DFT results

We ran r2SCAN on orthorhombic Zr6Ga2CN (space group Amm2) (2/2 SL) and found that its average bond length from C to its 6 closest atoms is 2.305 Å.